Calculations on HfMoPtS6 in P3m1 with HSE06+D3(BJ) (remark: doubtful: it includes the strain energy of another functional's geometry) yield a ΔEf of -0.95 eV/atom.